compound  case  method  remark  result
Ni replacing Mo at the (112)[1-10] STGB in C11b MoSi2  A = 0.82 nm² per solute  RPBE  not checked against measurements  E_seg at the most stable segregation site, relative to a substitutional site in bulk MoSi2 (negative if bound) -0.56 eV
Si-site Al at the commensurate tetragonal MoSi2(110)/TiN(111) heterointerface, Ti-terminated on the TiN side  solute coverage 1 atom per 0.71 nm², 4:9 coincidence cell, 0.1° rotation, TiN strained 0.9% and 0.6%  DFT (r2SCAN)  not checked against measurements; an idealized interface, with no sites tried inside the TiN  E_seg at the most stable segregation site, relative to a substitutional site in bulk MoSi2 (negative if bound) -0.02 eV
Si substituting for Mo at the coincidence interface of tetragonal MoSi2(110) with β-Si3N4(0001)  antisite substitution for Mo at a distance of 2.2 Å from the interface plane, one antisite per 0.53 nm², 3:1 surface-cell coincidence, 29.9° rotation, strain on Si3N4 3.1% and 2.8%  DFT (r2SCAN)  not checked against measurements; an idealized interface, with no sites tried inside the Si3N4; the two sides sheared, so it depends on the coverage; the antisite atom relaxes over 1 Å off that site  bulk-to-segregation-site energy difference for the solute, substitutional in bulk MoSi2 as reference (negative = exothermic segregation) -3.33 eV
B substituting for Si at the coincidence interface of tetragonal MoSi2(110) with Si-terminated 3C-SiC(111)  solute coverage 1 atom per 0.71 nm², 4:9 coincidence cell, 0.1° rotation, SiC strained -2% and -2.3%  DFT (PBEsol)  not checked against measurements; an idealized interface, with no sites tried inside the SiC; the solute relaxes over 1 Å off that site  E_seg at the most stable segregation site, relative to a substitutional site in bulk MoSi2 (negative if bound) -0.02 eV